DFT results

crystal; symmetry; method; result
tetragonal Sn6CuSr; No. 123; DFT-r2SCAN; ρλ along the worst axis 18.3 ×10⁻¹⁶ Ω m²
orthorhombic NiSb2 (nickel diantimonide); No. 58; DFT-r2SCAN; "elastic constant C44 39.6 GPa; elastic constant C55 58.8 GPa; elastic constant C66 70.3 GPa"